When the (010) surface of Al1 Bi1 Ca2 O6 (P21/c, No. 14) (5.6 Å thick) is calculated with DFT-LDA, the IP is 5.4 eV. When the (010) surface of Ge1 Hf1 N2 O1 (Cc, No. 9) (9.3 Å thick) is calculated with GGA-PBEsol (remark: doubtful: the cells may differ in a second way, such as a distortion that only some of them made, so their differences needn't come from the stated change), the IP is 4.6 eV. When the (110) surface of Al1 Ga2 N3 (C2221, No. 20) (12.7 Å thick) is calculated with mBEEF, the IP is 6.0 eV. We ran HISS on the (010) surface of Ag1 Ga1 S3 Zn1 (Cm, No. 8) (7.6 Å thick) and found that its IP is 7.0 eV. We ran HSE06@PBE on the (001) surface of Al2 Ge2 O7 (C2/c, No. 15) (4.6 Å thick) and found that its IP is 7.9 eV. When the (010) surface of O4 Sr1 Te1 (P2/c, No. 13) (12.1 Å thick) is calculated with HISS, the IP is 7.3 eV. When a sheet of Mn2GeI6 (P-31m) (2 layers) is calculated with HSEsol (remark: not the ground state), the IP is 6.3 eV. When the (010) surface of Cl2 Cs1 F1 Hg1 (P21/m, No. 11) (9.0 Å thick) is calculated with DFT-LDA (remark: doubtful: the cells may differ in a second way, such as a distortion that only some of them made, so their differences needn't come from the stated change), the IP is 6.3 eV. We ran HSE06 hybrid DFT on the (101) surface of I4 Se1 Tl2 (I4/mmm, No. 139) (11.7 Å thick) and found that its IP is 5.8 eV. When the (10-10) surface of Ba2 F6 Ni1 (P-3m1, No. 164) (9.9 Å thick) is calculated with r2SCAN meta-GGA, the IP is 4.2 eV. We ran N12-SX on the (100) surface of TbOCl (P4/nmm) (3.9 Å film) and found that its IP is 7.2 eV. When the (001) surface of Cr1 O4 U1 (P21/c, No. 14) (10.7 Å thick) is calculated with MS-PBEl, the IP is 3.5 eV. When a 2D sheet of In2 S1 Se1 (Imm2, No. 44) (2L) is calculated with HSE06+D3(BJ), the IP is 6.4 eV. When a (10-10) surface slab of Cd2 Mg1 S3 (≈10-Å-thick layer, film plane {211} in the underlying cubic frame, outermost Cd exchanged for Mn) is calculated with GGA-PBEsol, the IP is 5.0 eV. We ran HSE06 hybrid DFT on the (100) surface of N2 Sr1 Ti1 (P4/nmm, No. 129) (9.6 Å thick) and found that its IP is 4.0 eV. When the (010) surface of As1 Li1 Sr1 (Pnma, No. 62) (4.5 Å thick) is calculated with PBEsol+D3, the IP is 2.7 eV. We ran MGGAC on the (010) surface of Ca2 F1 P1 (Pmmn, No. 59) (10.6 Å thick) and found that its IP is 2.2 eV. We ran HISS on the (100) surface of CaCO3-IIIb (8.7 Å thick) and found that its IP is 7.6 eV. We ran vdW-DF2 on the (100) surface of K2CdGeO4 (I-4) (14.7 Å film) and found that its IP is 6.0 eV. We ran vdW-DF3-opt2 on the (110) surface of Ag1 Cl6 Cs2 Ga1 (Fm-3m, No. 225) (14.3 Å thick) and found that its IP is 6.7 eV. We ran HSE06 hybrid DFT on a (100) surface slab of Ba1 N2 Zr1 (t ≈ 10 Å, outermost Ba atoms replaced with Ca) and found that its IP is 3.7 eV. When the (11-20) surface of O6 Pt1 Sr1 W1 (P312, No. 149) (5.2 Å thick) is calculated with SCAN+rVV10 (remark: doubtful: a missing or small moment may come from starting with too little spin, or none), the IP is 6.0 eV. We ran HISS on the (010) surface of Cd2 Mg1 S1 Te2 (Imm2, No. 44) (19.9 Å thick) and found that its IP is 6.3 eV. We ran GGA-PBEsol on the (010) surface of Br5 Li3 Tl2 (C2/m, No. 12) (4.2 Å thick) and found that its IP is 6.4 eV. We ran r2SCAN meta-GGA on the (100) surface of Cd2SeTe (Pmn21) (6.7 Å film) and found that its IP is 5.7 eV. We ran r2SCAN meta-GGA on the (010) surface of double perovskite La2NiTiO6 (11.1 Å thick) and found that its IP is 5.4 eV. When the (110) surface of Mg2 Se1 Te1 (I-42d, No. 122) (17.5 Å thick) is calculated with HSE06 hybrid DFT, the IP is 6.5 eV. We ran r2SCAN meta-GGA on the (11-20) surface of Ba1 Ni1 O3 (P63mc, No. 186) (5.6 Å thick) and found that its IP is 4.7 eV. When the (11-20) surface of Al1 As1 In1 Sb1 (P3m1, No. 156) (4.3 Å thick) is calculated with GGA-PBEsol, the IP is 5.4 eV. We ran GGA-PBEsol on the (010) surface of F7 Sr1 Ta1 (P21/m, No. 11) (3.6 Å thick) and found that its IP is 8.7 eV. We ran HISS on the (100) surface of Gd1 Te2 (P4/nmm, No. 129) (8.8 Å thick) and found that its IP is 5.5 eV. We ran HISS on the (110) surface of Ga2 O7 Si2 (C2/m, No. 12) (9.7 Å thick) and found that its IP is 9.9 eV.